Compound  Space group  System  Theory  WF [eV]
Zr3CN  R-3  (0001) surface, 10.5 Å film  DFT-PBE  4.11